According to PET-OMat-S (machine-learned potential), HgPb$_2$Sn$_3$Te$_6$ in #12 has an energy of formation of -0.28 eV per atom.
According to SOGGA, Pt3Zn2Al in Cmmm has an energy of formation of -0.69 eV per atom.
At the DFT-r2SCAN level, V6RuPd in Pm-3 shows an energy of formation of -0.23 eV per atom.
According to AM05, BeCd3Te4 in Cm has an energy of formation of -0.35 eV per atom.
At the rev-vdW-DF2 level, Ga$_2$InNSb$_2$ in #8 (remark: doubtful: it includes the strain energy of another functional's geometry) shows an energy of formation of 0.04 eV per atom.
According to DFT (LDA), OPtSc$_3$ in #221 has an energy of formation of -1.93 eV per atom.
According to DFT-HSE06, AgLaMg in #139 (remark: doubtful: it includes the strain energy of another functional's geometry) has an energy of formation of -0.21 eV per atom.
At the DFT-r2SCAN level, InO$_2$P in #166 shows an energy of formation of -1.00 eV per atom.
At the DFT-PBEsol level, Co$_6$Ga$_2$Sc$_3$Ti in #71 shows an energy of formation of -0.44 eV per atom.
According to optB88-vdW, BaCa$_3$Mg$_6$Sr$_2$ in #12 (remark: doubtful: it includes the strain energy of another functional's geometry) has an energy of formation of -0.08 eV per atom.
At the TM level, HfSiTa in #129 shows an energy of formation of -0.74 eV per atom.
According to MACE-MPA-0 (machine-learned potential), Sc4MgAg in P4/mmm has an energy of formation of -0.09 eV per atom.
At the DFT-PBEsol level, BeMg$_3$STe$_3$ in #8 shows an energy of formation of -0.82 eV per atom.
At the r2SCAN+D3(BJ) level, Ba2Sb2O7 in Imma shows an energy of formation of -2.30 eV per atom.
At the DFT-HSE06 level, In$_2$Lu$_6$O in #225 (remark: doubtful: it includes the strain energy of another functional's geometry) shows an energy of formation of -0.87 eV per atom.
At the DFT-HSE06 level, Mg$_3$Zr in #123 (remark: doubtful: it includes the strain energy of another functional's geometry) shows an energy of formation of 0.01 eV per atom.
At the DFT (LDA) level, Al$_2$AsB$_2$NP$_2$ in #5 (remark: doubtful: it includes the strain energy of another functional's geometry) shows an energy of formation of -0.44 eV per atom.
At the DFT-r2SCAN level, ordered Ge$_{0.5}$Si$_{2.5}$C in #160 shows an energy of formation of 0.32 eV per atom.
At the r2SCAN-L level, CaAgAl4Ge2 in R-3m (remark: doubtful: it includes the strain energy of another functional's geometry) shows an energy of formation of -0.27 eV per atom.
According to optB86b-vdW, BrO$_4$Sc$_3$ in #123 has an energy of formation of -3.32 eV per atom.
At the DFT-PBEsol level, AuGaS$_2$ in #122 shows an energy of formation of -0.38 eV per atom.
At the DFT-HSE06 level, ordered Cs$_{0.5}$RbNa$_{1.5}$Sb in #166 shows an energy of formation of -0.44 eV per atom.
At the DFT-HSE06 level, SnTa$_5$ in #65 (remark: doubtful: it includes the strain energy of another functional's geometry) shows an energy of formation of -0.10 eV per atom.
At the DFT-HSE06 level, AlGa$_3$N$_3$Sb in #8 shows an energy of formation of -0.19 eV per atom.
At the r2SCAN+SOC level, CGaHf$_2$ in #160 shows an energy of formation of -0.84 eV per atom.
At the DFT-HSE06 level, FeIrRh$_3$ in #8 (remark: not the ground state) shows an energy of formation of -0.17 eV per atom.
At the DFT-r2SCAN level, ordered Mg$_{0.25}$Cd$_{0.75}$Te in #25 shows an energy of formation of -0.69 eV per atom.
According to PET-OMat-S (machine-learned potential), Sc4Bi3SbSe4 in I4mm has an energy of formation of -1.02 eV per atom.
At the DFT-r2SCAN level, BrHIRb in #6 shows an energy of formation of -1.09 eV per atom.
According to r2SCAN+rVV10, ordered Ba$_2$Si$_{0.25}$Ge$_{0.75}$O$_4$ in #6 has an energy of formation of -2.92 eV per atom.
At the DFT-PBEsol level, BiCdEuK$_2$Sb in #24 shows an energy of formation of -0.58 eV per atom.
At the DFT-PBEsol level, ordered Sr$_{0.5}$Ca$_{0.5}$AgCuSi$_2$ in #21 shows an energy of formation of -0.36 eV per atom.